{"formula": "Rh8Pd", "sg": "I4/mmm", "xc": "DFT (r2SCAN)", "4d orbital population per Rh atom (occupied states)": 8.1, "centre of gravity of the occupied Rh 4d states with respect to the Fermi energy [eV]": -3.10, "4d orbital population per Pd atom (occupied states)": 9.1, "centre of gravity of the occupied Pd 4d states with respect to the Fermi energy [eV]": -3.54}
{"formula": "Cd4KP3", "sg": "R-3m, no. 166", "xc": "DFT (r2SCAN)", "⟨q_Bader⟩(K) [e]": 0.79, "⟨q_Bader⟩(Cd) [e]": 0.59, "⟨q_Bader⟩(P) [e]": -1.05}
{"formula": "C2TaZr", "sg": "P4/mmm, no. 123", "xc": "DFT (r2SCAN)", "⟨V_Bader⟩(Zr) [Å^3]": 10.7, "⟨V_Bader⟩(Ta) [Å^3]": 11.5, "⟨V_Bader⟩(C) [Å^3]": 12.8}
{"formula": "BiAlSbO6", "sg": "P-31c", "xc": "DFT (r2SCAN)", "L*": 49, "a* value": -10, "colour coordinate b*": -5, "colour coordinate C* (CIELAB)": 11}